| formula | symmetry | theory | result |
|---|---|---|---|
| CaB<sub>6</sub>N<sub>6</sub>Cl<sub>2</sub> | P3 | r2SCAN+rVV10 | density 2.15 g/cm3; energy above the lowest-energy combination of other phases 22 meV per atom; cohesive energy E<sub>c</sub> 6.43 eV atom⁻¹ |
| ThIr<sub>2</sub>Ge<sub>2</sub> | I4/mmm | r2SCAN meta-GGA | density 13.91 g/cm3; energy above the lowest-energy combination of other phases 81 meV per atom; cohesive energy E<sub>c</sub> 6.39 eV atom⁻¹; DOS at E<sub>F</sub> 0.39 per eV per atom |